Computed values

titanium disilicide (space group Fddd, orthorhombic), random substitution of silicon by zinc, concentration 18% on the silicon sublattice, 11.9 per 100 sites overall, frozen ions, orientationally averaged by r2SCAN + Kubo-Greenwood on PBEsol geometries => residual electrical resistivity 64.8 μΩ·cm, residual resistivity per unit defect concentration 5.4 μΩ cm per % of sites
elemental tantalum (space group Im-3m, cubic), random substitution of tantalum by palladium, 12.0 defects per 100 lattice sites, static lattice, directionally averaged by LDA + Kubo-Greenwood on PBEsol geometries => residual electrical resistivity 46.8 μΩ·cm, residual resistivity per unit defect concentration 3.9 μΩ cm per % of sites
RhSi (space group Pnma), randomly placed interstitial O atoms, 12.0 per 100 lattice sites, atoms at rest, averaged over directions by r2SCAN + Kubo-Greenwood on PBEsol geometries (remark: not checked against measurements; the true value may be far higher, owing to localization; the host has few or slow carriers, so it may be off severalfold; a cell changed shape, which a film might not allow) => residual electrical resistivity 320 μΩ·cm, residual resistivity per unit defect concentration 27 μΩ cm per % of sites
molybdenum (space group Im-3m, cubic), random substitution of molybdenum by iridium, 12.0 defects per 100 lattice sites, static lattice, directionally averaged by LDA + Kubo-Greenwood on PBEsol geometries => residual electrical resistivity 39.2 μΩ·cm, residual resistivity per unit defect concentration 3.3 μΩ cm per % of sites
elemental ruthenium (space group P63/mmc, hexagonal), random substitution of ruthenium by silver, 12.0 defects per 100 lattice sites, static lattice, directionally averaged by r2SCAN + Kubo-Greenwood on PBEsol geometries => residual electrical resistivity 48.6 μΩ·cm, residual resistivity per unit defect concentration 4.1 μΩ cm per % of sites
iridium (space group Fm-3m, cubic), random substitution of iridium by copper, 5.8 defects per 100 lattice sites, static lattice, directionally averaged by r2SCAN + Kubo-Greenwood on PBEsol geometries => residual electrical resistivity 21.3 μΩ·cm, residual resistivity per unit defect concentration 3.7 μΩ cm per % of sites
Cu2Al3 (space group P-3m1, trigonal), anti-site disordering, LRO parameter 0.75, ordered = 1, random = 0, no phonons, orientation-averaged by PBEsol + Kubo-Greenwood (remark: not checked against measurements; a cell changed shape, which a film might not allow) => residual electrical resistivity 36.1 μΩ·cm
Al3Sc (space group Pm-3m), randomly placed Cl atoms on Al sites, 5.8 per 100 lattice sites, or 8% of the Al sites, atoms at rest, averaged over directions by PBEsol + Kubo-Greenwood (remark: many defects may have changed form on relaxing) => residual electrical resistivity 98.9 μΩ·cm, residual resistivity per unit defect concentration 17 μΩ cm per % of sites
copper dialuminide (space group I4/mcm, tetragonal), random substitution of aluminum by antimony, concentration 4% on the aluminum sublattice, 2.9 per 100 sites overall, frozen ions, orientationally averaged by r2SCAN + Kubo-Greenwood on PBEsol geometries => residual electrical resistivity 6.0 μΩ·cm, residual resistivity per unit defect concentration 2.1 μΩ cm per % of sites
amorphous Rh50Ti50, melt-quenched, atoms at rest by PBEsol + Kubo-Greenwood (remark: the same calculation in r2SCAN missed its lab check on glasses; a learned potential made the glass) => ρ_0 180 μΩ·cm
cobalt disilicide (space group Fm-3m, cubic), random substitution of silicon by cobalt, 5.8 defects per 100 total sites or 9% of Si sites, initial moments parallel, no phonons, isotropic average, spin-up and spin-down conductivities summed by LDA + Kubo-Greenwood on PBEsol geometries (remark: spin mixing could raise it) => residual electrical resistivity 123 μΩ·cm, residual resistivity per unit defect concentration 21 μΩ cm per % of sites
zirconium(III) nitride (space group Fm-3m, cubic), random substitution of nitrogen by sulfur, concentration 6% on the nitrogen sublattice, 2.9 per 100 sites overall, frozen ions, orientationally averaged by PBEsol + Kubo-Greenwood => residual electrical resistivity 9.1 μΩ·cm, residual resistivity per unit defect concentration 3.2 μΩ cm per % of sites
hafnium(III) nitride (space group Fm-3m, cubic), random substitution of hafnium by ruthenium, concentration 6% on the hafnium sublattice, 2.9 per 100 sites overall, frozen ions, orientationally averaged by r2SCAN + Kubo-Greenwood on PBEsol geometries (remark: over 15% unsure, as the sampled cells differ; many defects may have changed form on relaxing) => residual electrical resistivity 38.2 μΩ·cm, residual resistivity per unit defect concentration 13 μΩ cm per % of sites
Sc2Al (space group P63/mmc), randomly placed Sc vacancies, 5.9 per 100 lattice sites, or 9% of the Sc sites, atoms at rest, averaged over directions by PBEsol + Kubo-Greenwood (remark: many defects may have changed form on relaxing) => residual electrical resistivity 163 μΩ·cm, residual resistivity per unit defect concentration 28 μΩ cm per % of sites
amorphous phase of Ru54W36C10, melt-quench model, fixed atomic positions by r2SCAN + Kubo-Greenwood on PBEsol geometries (remark: this method missed its lab check on glasses; a learned potential made the glass) => ρ_0 128 μΩ·cm
nickel monoaluminide (space group Pm-3m, cubic), random substitution of nickel by rhenium, concentration 6% on the nickel sublattice, 2.8 per 100 sites overall, frozen ions, orientationally averaged by r2SCAN + Kubo-Greenwood on PBEsol geometries => residual electrical resistivity 24.1 μΩ·cm, residual resistivity per unit defect concentration 8.5 μΩ cm per % of sites
Rh (space group Fm-3m), randomly placed S atoms on Rh sites, 12.0 per 100 lattice sites, atoms at rest, averaged over directions by PBEsol + Kubo-Greenwood (remark: many defects may have changed form on relaxing; not fully relaxed) => residual electrical resistivity 49.0 μΩ·cm, residual resistivity per unit defect concentration 4.1 μΩ cm per % of sites
W (space group Im-3m), randomly placed Nb atoms on W sites, 6.0 per 100 lattice sites, atoms at rest, averaged over directions by PBEsol + Kubo-Greenwood (remark: the extrapolation to zero broadening is over 20% unsure; spin-orbit coupling, which is left out, would probably raise it) => residual electrical resistivity 1.5 μΩ·cm, residual resistivity per unit defect concentration 0.25 μΩ cm per % of sites
amorphous phase of Ru60Al15N25, melt-quench model, fixed atomic positions by r2SCAN + Kubo-Greenwood on PBEsol geometries (remark: this method missed its lab check on glasses; its elements have begun to separate, so it may depend on the cell's size; a learned potential made the glass) => ρ_0 170 μΩ·cm
nickel monosilicide (space group Pnma, orthorhombic), random substitution of nickel by titanium, concentration 6% on the nickel sublattice, 3.1 per 100 sites overall, frozen ions, orientationally averaged by LDA + Kubo-Greenwood on PBEsol geometries => residual electrical resistivity 110 μΩ·cm, residual resistivity per unit defect concentration 35 μΩ cm per % of sites
ruthenium monoaluminide (space group Pm-3m, cubic), random distribution of interstitial boron, 6.1 defects per 100 lattice sites, static lattice, directionally averaged by PBEsol + Kubo-Greenwood (remark: not checked against measurements) => residual electrical resistivity 18.8 μΩ·cm, residual resistivity per unit defect concentration 3.1 μΩ cm per % of sites
IrAl (space group Pm-3m, cubic), random substitution of aluminum by titanium, concentration 24% on the aluminum sublattice, 11.8 per 100 sites overall, frozen ions, orientationally averaged by PBEsol + Kubo-Greenwood (remark: spin-orbit coupling, which is left out, would probably raise it; a cell changed shape, which a film might not allow) => residual electrical resistivity 62.7 μΩ·cm, residual resistivity per unit defect concentration 5.3 μΩ cm per % of sites
amorphous Ru30Ta45N25, melt-quenched, atoms at rest by PBEsol + Kubo-Greenwood (remark: the same calculation in r2SCAN missed its lab check on glasses; a learned potential made the glass) => ρ_0 189 μΩ·cm
TiN (space group Fm-3m), randomly placed F atoms on N sites, 12.0 per 100 lattice sites, or 24% of the N sites, atoms at rest, averaged over directions by PBEsol + Kubo-Greenwood => residual electrical resistivity 110 μΩ·cm, residual resistivity per unit defect concentration 9.2 μΩ cm per % of sites